Calculated properties

formula	symmetry	theory	lowest optical phonon at the zone centre (negative if imaginary) [cm⁻¹]
Ag2Cd2In2TeSe5	P1	PET-OMat-S (machine-learned potential)	26.48